Simulation summary

## ordered TiGe$_{0.25}$Si$_{1.75}$ (I2$_{1}$2$_{1}$2$_{1}$, #24)
r2SCAN meta-GGA results
mean atomic volume: 14 A^3/atom